Calculated properties

gas-phase protolysis MoO2(acac)2 + HN(CH3)2 → MoO2(N(CH3)2)(acac) + Hacac, Hacac: acetylacetone (enol), acac: acetylacetonate by ωB97X-D3(BJ) → length of the new molybdenum–nitrogen bond in the first reaction product 1.92 Å, Mayer bond index for the Mo-N bond formed in the first product 1.09, q_Hirshfeld(Mo) in product 1 0.91 e, interatomic distance R(H-O) of the newly created bond in the second product 1.01 Å, H–O Mayer bond order in the second product (new bond) 0.86